{"formula": "reaction Ni(CH2CHCH2)(Cp)* → Ni(cyclo[CCHCHCHCH])(CH2CHCH2)* + H* on Ni/Si-terminated NiSi(111) precovered with 5.2 Cl per nm²", "case": "1.16 nm² cell", "xc": "optB88-vdW//rev-vdW-DF2", "remark": "the same calculation in rev-vdW-DF2 missed its lab check on clean surfaces' barriers; the layer rearranges into a higher form than its reference, and a lower one may exist; the search may have missed a lower arrangement of the layer; it binds differently on the clean surface", "transition-state destabilization relative to the clean surface, both energies referenced to the gas (positive = less stable) [eV]": 1.17}
{"formula": "alpha-Al2O3", "sg": "R-3c, #167", "case": "complex formed by a copper interstitial and nitrogen on the oxygen site (Cu_{i}–N_{O}), charge 0, C1 symmetry, local vibrational mode: the only one", "xc": "DFT (r2SCAN)", "remark": "its lab check passed, but had no case like this; may lie within the host's longitudinal optical band", "harmonic vibrational frequency [1/cm]": 896}
{"formula": "amorphous oxide of In and Ga in the atomic ratio 3:1", "case": "O atom (neighbours Ga at 1.93 Å (which has 4 O), In at 2.14 Å (4 O), Ga at 2.22 Å (5 O), In at 2.24 Å (5 O)), defect-free, quenched sample 7, 1 eV broadening, energy scale calibrated to ZnO's measured peak", "xc": "r²SCAN with half a core hole", "remark": "not checked against measurements; a learned potential made the glass", "cross section at the 1st of 3 maxima in the O K-edge NEXAFS spectrum [Mb]": 1.08, "maximum cross-section σ_max of O K-edge absorption peak 2 of 3 [Mb]": 1.03, "absolute height of the 3rd of 3 oxygen K-edge absorption peaks [Mb]": 0.97}
{"formula": "reaction Rh(C2H4)2(acac)* → Rh(CH3C(O)CHC(CH2)O)(C2H4)2* + H* on Rh(111) precovered with 5.7 NH per nm²", "case": "1.57 nm² cell, acac: acetylacetonate", "xc": "harmonic transition-state theory on rev-vdW-DF2", "remark": "this method missed its lab check on clean surfaces' barriers; the barrier may be far too high, as the path may not begin at the reactant's lowest pose; any barrier to entering the layer is left out; may be too fast, as any rise to the separated fragments isn't counted", "log10 γ (reaction probability per gas-phase collision with the surface, no blocking by the layer, 300 °C)": -6.6}
{"formula": "unsupported monolayer h-BN", "case": "recoil ejection of N from the surface, kick 50° from the outward normal at a random open azimuth to the N atom, which has 3 N-B bonds to the surface and is outermost, 4.06 nm² cell at 0 K, one trajectory after a recoil of 21.58 eV", "xc": "r²SCAN molecular dynamics", "normal kinetic energy of the N atom at 5.01 fs [eV]": 8.84, "normal kinetic energy of the N atom at 9.82 fs [eV]": 7.81, "normal kinetic energy of the N atom at 14.78 fs [eV]": 6.24, "normal kinetic energy of the N atom at 20.58 fs [eV]": 4.45, "normal kinetic energy of the N atom at 27.78 fs [eV]": 2.63, "normal kinetic energy of the N atom at 37.45 fs [eV]": 1.41}
{"formula": "dissociation of adsorbed HCHO into adsorbed CH2 and O on Ir(111) at an EtCp precoverage of 1.9 nm⁻²", "case": "1.61 nm² cell", "xc": "harmonic transition-state theory on RPBE//rev-vdW-DF2", "remark": "an adsorbed state may be short-lived", "log10 k_b (s⁻¹ per site, unit coverages) at 300 °C": 0.5}
{"formula": "zinc-blende GaSb", "sg": "F-43m", "case": "I on Sb's site", "xc": "r²SCAN+rVV10", "no. of unpaired electrons for defect charge +2": 0.0, "no. of unpaired electrons for defect charge +1": 1, "no. of unpaired electrons for defect charge 0": 0.0, "local magnetic moment on the I atom in charge state +1, within its PAW sphere [μB]": 0.07}
{"formula": "HF-induced splitting of SiF3-OSi(OH)F2 (SiO2 model cluster) at its Si–O bond with H3O⁺ as co-reactant under aqueous conditions", "case": "3 further explicit waters, etchant at 1 mol/L, its parts already together, associative path", "xc": "LC-ωPBE-D3(BJ)/SMD//B3LYP-D4", "remark": "this method missed its lab check", "relative Gibbs energy of TS4 (Si-O bond breaking, 25 °C, separated reactants set to zero) [kJ/mol]": 38.7, "Gibbs free energy of the product complex relative to the separated reactants at 25 °C [kJ/mol]": 32.9}
{"formula": "free-standing (011) slab of polar orthorhombic (Pca21) Hf0.5Zr0.5O2 with 4 cation layers", "case": "polar axis c, Hf and Zr in alternate planes, with 3 H2O taken up on each face and 1 × (H⁺ taken off on the positive face and H⁺ added on the negative face) per 37 Å² cell", "xc": "HSE06 on r²SCAN+rVV10 geometries", "remark": "not checked against measurements; some molecules are loosely bound and turn easily; sensitive to the arrangement of H", "electron potential energy in vacuum outside the positive polar surface minus that outside the negative one [eV]": 0.33}
{"formula": "C on O's site near the interface of amorphous SiO2 on amorphous InGaZnO4", "case": "1.2 Å into the amorphous SiO2 from interface 1", "xc": "HISS", "remark": "one site in one model; shallow levels aren't counted; includes a wider rearrangement of the stack; its depth differs with its charge", "stable charge state at the VBM of amorphous InGaZnO4 [e]": 6, "thermodynamically stable charge state for E_F at the a-InGaZnO4 CBM [e]": 2}
{"formula": "transition state for gas-phase ligand exchange between TaH(CH3)2Cl2 and SiH4 to give TaH2(CH3)Cl2 and SiH3CH3", "case": "singlet path", "xc": "ωB97X-D3(BJ)", "bond-forming Si···C distance [Å]": 2.21, "Mayer bond order between the bond-forming Si and C atoms": 0.56}
{"formula": "HfO2:Y (monoclinic P21/c, 6.25 cat.% Y, compensating V_O at 1.56% of O sites, dopants sequentially filling adjacent cation planes ⊥ polar-phase c axis)", "case": "stress-free, Hf30Y2O63 cell", "xc": "DFT (r2SCAN)", "remark": "not checked against measurements", "energy relative to the polar orthorhombic Pca2_1 phase [meV per formula unit]": -52.9}
{"formula": "amorphous Ga2O3", "case": "Ga atom (bonded to 4 O; 3.69 Å from the defect) at an O vacancy with one H 2.5 Å away (charge -1; as H on metal; the missing O was bonded to 3 Ga; the metals nearest to the vacant site are Ga at 1.1 Å, Ga at 1.6 Å, Ga at 2.5 Å, Ga at 3.1 Å and Ga at 3.4 Å)", "xc": "HSE06 on r²SCAN geometries", "remark": "such values missed their lab check; a learned potential made the glass; metals trap two of the electrons", "gallium-71 quadrupolar coupling C_Q [MHz]": 33.0}
{"formula": "bare monoclinic ZrO2(-111)", "case": "surface Zr atom (bonded to 6 O, and to O of the adsorbate; 1.3 Å below the adsorbate-free surface's top heavy atom; one of 3 alike) beside intact adsorbed Si(OEt)4, coverage 0.75 per nm²", "xc": "r²SCAN on r²SCAN+rVV10 geometries", "ground-state Bader charge of Zr [e]": 2.66, "Bader charge of Zr with the core hole (hole charge included) [e]": 2.71, "initial-state ΔBE(Zr 3d5/2) range across like atoms (max − min) [eV]": 0.38}
{"formula": "As dangling bond (backed by two Ga and one As) with O in place of the As near the interface of Al2O3 on As-terminated GaAs(001)", "case": "1.2 Å into the GaAs from interface 2, the lower As-terminated (001) face of GaAs against Al2O3", "xc": "hybrid DFT (HSE06)", "remark": "one site in one model; shallow levels aren't counted; the defect moves or rebonds away from this site; a nearby site is lower; a lower state of another sort isn't counted; includes a wider rearrangement of the stack", "stable defect charge at E_F − E_V = 0, with E_V that of GaAs [e]": 1, "stable charge state for the Fermi level at the GaAs conduction band minimum [e]": -2}
{"formula": "V_N carrying 2 extra H atoms near the Al2O3/GaN(0001) heterointerface", "case": "0.9 Å into the GaN from interface 2, the N face, (000-1), of GaN against Al2O3", "xc": "TASK", "remark": "one site in one model; a metastable level in HSE06; the passivant doesn't stay bonded at the defect; includes a wider rearrangement of the stack; the defect moves or rebonds away from this site; an unsure charge correction; the same calculation in HSE06 missed its lab check", "defect transition level (+5/+4) above E_V of GaN [eV]": 2.11}